Calculated properties

FeGa12U4 (Im-3m) by r²SCAN => field gradient Vzz (Fe) 0.00 ×10²¹ V/m²
Cl7Rb3U (Cm) by r2SCAN+U shifted to the HSE06 gap => onset of direct absorption at 1 per μm 3.95 eV, calculated onset above band gap 0.70 eV, onset of direct absorption at 10 per μm 5.37 eV, direct absorption at 589 nm 0.00 per μm, efficiency of an ideal solar cell 0.5 μm thick by direct absorption 0.6 %
Cs3Tl2NpCl9 (P-3m1) by r2SCAN+U => net moment 0.00 μB per atom
As3LaMg3 (R-3) by r2SCAN+rVV10 => mean Bader basin volume (La) 22.7 Å³, mean Bader basin volume (Mg) 7.0 Å³, mean Bader basin volume (As) 44.7 Å³
B4Co4Nd (P4_2/n) by r²SCAN => states at the Fermi level 0.42 per eV per atom
Au4CuMg5 (P4/mmm) by r²SCAN => interband ε2 (3 eV) 3.0, interband ε2 (5 eV) 2.7
Pd4Sc3Zr (R-3m) by r²SCAN => states at the Fermi level per eV per atom of its element (Sc 3d) 0.78, states at the Fermi level per eV per atom of its element (Zr 4d) 1.31, states at the Fermi level per eV per atom of its element (Pd 4d) 0.21
F6InSbZn (P3) by r2SCAN+rVV10 => electrons per atom (filled shells, Sb 5s) 1.7, band centre from the valence band top (filled shells, Sb 5s) -7.11 eV, electrons per atom (filled shells, Sb 5p) 1.2, band centre from the valence band top (filled shells, Sb 5p) -5.75 eV, electrons per atom (filled shells, F 2p) 5.6, band centre from the valence band top (filled shells, F 2p) -5.10 eV